Computed values

CeAg2Ge2 [I4/mmm], (101) slab, half a plane of Ce termination above Ag; r2SCAN; specific surface energy 1.1 J m-2
Ni2AlO4 [Fd-3m], (111) surface, ending in half a plane of Ni over Al; r2SCAN; outward relaxation of surface Ni atoms relative to the slab center 0.00 Å
2H β-gallium selenide, one gallium and one selenium atom with their lattice sites swapped, charge: 0; r2SCAN+rVV10; formation energy of a close antisite pair 3.99 eV
Ba2NdSbO6 [R-3], antimony vacancy (V_Sb), in the growth that favours it most; r2SCAN with HSE06 band edges (remark: further charges may be stable); ΔE_f(q = -3) with the Fermi energy at the VBM 13.98 eV; ΔE_f(q = -5) with the Fermi energy at the VBM 19.12 eV
Ba2MgAl2As4 [C2/m], (001) surface, ending in Ba over As, from the bulk band edges; r2SCAN+rVV10 (remark: The ionisation energy lies outside the usual range, so it may be wrong); ionization energy 1.5 eV
sinoite (disilicon dinitride oxide), oxygen–oxygen defect pair (O_N–O_N); HSE06 (remark: the host may rearrange around O_N–O_N(0)); E_b for O_N (q = -1) + O_N (q = +1) → (O_N-O_N) (q = 0) (positive = bound) 1.97 eV
K2NiO2 [I4/mmm], (001) slab, K termination above O; r2SCAN+U; Ni magnetic moment (topmost sites, within atomic spheres) 1.36 μB
heidornite (Na2Ca3B5O8(SO4)2(OH)2Cl), sodium vacancy (V_Na); r2SCAN with HSE06 band edges (remark: further charges may be stable); zero-phonon line energy E_ZPL for capture of an electron by the defect with charge 0 5.55 eV; relaxation energy for electron capture in charge state 0 1.58 eV; average phonon energy for electron capture in charge state 0 123 meV; classical energy barrier to non-radiative electron capture by the defect in charge state 0 2.50 eV; luminescence band maximum for radiative capture of an electron by the defect with charge 0 3.97 eV; FWHM at 300 K of the luminescence from electron capture by a centre of charge 0 1.05 eV
α-MoSi2 [I4/mmm], (101) surface, ending in Si over Mo; r2SCAN; specific surface energy 2.3 J m-2
SnVO4 [Cmmm], (110) slab, O termination above V, from the bulk band edges; r2SCAN+U; ionization energy 6.9 eV
TiVO4 [C2/m], (010) surface, ending in TiVO4 over TiVO4; r2SCAN+U; specific surface energy 0.9 J m-2
BaMg2PtAg [I4mm], (110) slab, 2 Mg termination above BaPtAg; r2SCAN; electron work function 3.5 eV
silver zinc phosphate (AgZnPO4) [P21], lithium substitutional on zinc (Li_Zn), site 2a at 0.48 0.69 0.17; r2SCAN with HSE06 band edges (remark: further charges may be stable); N_unpaired (q = 0) 1; N_unpaired (q = -1) 0.00
ordered Mg0.75Hg0.25S [Pmn21], (100) slab, Mg2S2 termination above MgHgS2, from the bulk band edges; r2SCAN; CBM depth below vacuum 3.8 eV
BaPtAuAl5 [Imm2], (001) slab, 2 Al termination above Au; r2SCAN; electron work function 4.3 eV
Ag2In2Se3S [C2], (20-1) surface, ending in Ag over S, from the bulk band edges; HSE06; ionization energy 6.1 eV
MgCu2-type GdAl2, (100) slab, half a plane of Al termination above Gd; r2SCAN; Gd magnetic moment (topmost sites, within atomic spheres) 7.37 μB
Ba2MnUO6 [Fm-3m], (210) slab, O (out of MnUO4) termination above Ba2O (out of Ba2O2) and MnUO4, from the bulk band edges; HSE06; ionization energy 4.2 eV
InAlAs2 [R3m], As migration by the interstitial mechanism, path: the easiest that leads in all three directions; r2SCAN+rVV10 on a learned potential's paths; 3D migration barrier 1.32 eV
SrBi2B4O10 [P-1], (001) slab, O termination above O and BiO; r2SCAN; filled surface-state position with respect to the VB maximum 0.19 eV; empty surface state depth below E_C 0.32 eV; mean in-plane tensile surface stress 0.9 N/m
wurtzite aluminum nitride [P63mc], germanium–germanium defect pair (Ge_Al–Ge_Al); r2SCAN; E_b for Ge_Al (q = +1) + Ge_Al (q = +1) → (Ge_Al-Ge_Al) (q = +2) (positive = bound) -0.57 eV; E_b for Ge_Al (q = -1) + Ge_Al (q = +1) → (Ge_Al-Ge_Al) (q = 0) (positive = bound) 0.70 eV
Zn2Sn2As3N [C2], antimony substitutional on tin (Sb_Sn), in equilibrium with the phases into which the crystal would decompose; r2SCAN with HSE06 band edges; formation energy with the Fermi level at midgap 0.74 eV
PbGa2PaBr8 [P2/m]; r2SCAN+rVV10; ΔH_f -1.1 eV/atom
wolframite-type scandium tantalate, tantalum vacancy (V_Ta), in the growth that favours it most; r2SCAN with HSE06 band edges (remark: further charges may be stable); formation energy with the Fermi level at midgap 5.43 eV